* Br2 S2 Zr1 (space group P-1), nanosheet, 1 monolayer: HSE06+D3(BJ) electron affinity 4.28 eV
* N2 O6 Pd1, V(N)[0] defect in a sheet, 36 atoms per supercell: HISS (remark: doubtful) electron affinity 5.26 eV
* Au2 Rb2 Se1 Te1 (space group Amm2), (010) surface, film thickness 14.0 Å: r²SCAN (remark: doubtful: the cells may differ in a second way, such as a distortion that only some of them made, so their differences needn't come from the stated change) electron affinity 2.40 eV
* Pb3CdS4 (space group Imm2), (100) surface, 4.1 Å film: HSE12+SOC electron affinity 2.79 eV
* InAl4P2As3 (space group Imm2), (100) surface, 4.0 Å film: GGA-PBEsol electron affinity 3.70 eV
* magnesium lead selenide (MgPbSe2) (space group C2/m), (100) surface, film thickness 10.1 Å: WC electron affinity 3.90 eV
* CsGaP (space group Immm), (100) surface, 3.8 Å film: HSE electron affinity 1.76 eV
* Pb1 S1 Se2 Sn2 (space group I4/mmm), (110) surface, film thickness 5.9 Å: GGA-PBEsol electron affinity 3.26 eV
* C1 F2 Sc2 (space group P-3m1), nanosheet, 2 ML: rVV10 electron affinity 4.11 eV
* SrGeF, (11-20) film, about 8 Å thick (on the ordered crystal's own axes), with Sn for the outermost Ge: GGA-PBEsol electron affinity 3.27 eV
* scandium tantalum oxide (ScTaO4) (space group P2/m), nanosheet, 1 monolayer: HISS+SOC electron affinity 3.87 eV
* Cl2 I2 Mg1 Rb2 (space group I4/mmm), (100) surface, film thickness 10.2 Å: r2SCAN+rVV10 electron affinity 1.67 eV